Calculated properties

We ran PBEsol on a neutral Te-on-Ti antisite in ZrTiAs2Te2 (Imm2) (30-atom cell, from the pure elements) and found that its formation enthalpy is 4.31 eV. We ran PBEsol on a Ni-on-Pd substitution (NiPd) in tetragonal Zr-Pd-Au compound Zr2PdAu3 (P4mm) (1 in 4) and found that its mean density of states in a window of roughly ±0.4 eV centred on EF is 0.420 states/eV per atom. When a (10-10) film of MgZn2O3 (magnesium zinc oxide) (about 10 Å thick ({211} on the underlying cubic axes), with Sn for the outermost Zn) is calculated with LDA, the conduction band minimum below the vacuum level is 4.41 eV. We ran vdW-DF-C09 on a sheet of monoclinic Ta2W3S10 (tantalum tungsten sulfide) (Cm) (2 layers) and found that its work function Φ is 5.99 eV. We ran r2SCANh on CdHg2S3 (I-4m2) and found that its computed max. energy gap near EF is 0.868 eV and its computed gap between the highest occupied and lowest unoccupied levels is 0.868 eV. We ran SCAN+rVV10 on WVS3Te (P3m1) and found that its mean density of states in a window of roughly ±0.4 eV centred on EF is 0.220 states/eV per atom, its spin polarisation near the Fermi level is -5.39 % and its highest spin moment of any atom is 1.191 Bohr magnetons. We ran PET-MAD-S 1.6 (machine-learned potential) on YWN3 (C2/c) and found that its volume per atom is 15.1 A^3/atom. When the (1 1 0) face of monoclinic AuAsTe (P21/c) (8.4 Å film) is calculated with PBEsol, the E_surf is 0.49 J m⁻². We ran r²SCAN on monoclinic ordered Ga0.25Al0.75P0.5Sb0.5 (Cm) (remark: doubtful) and found that its mh* (harmonic average over directions) is 0.232 m_0. When a neutral Ge monovacancy (VGe) (4-fold site) in tetragonal ordered LaRh2Ge1.5Si0.5 (P-4m2) (40-atom cell) is calculated with r2SCAN+SOC, the mean density of states in a window of roughly ±0.4 eV centred on EF is 0.553 states/eV per atom. We ran HISS on LiNbOsSn (F-43m) and found that its me* is 0.41 m_0. We ran HSE06 on substitutional Zr (ZrPa) in α-Pa (1 in 32) and found that its mean density of states in a window of roughly ±0.4 eV centred on EF is 1.399 states/eV per atom.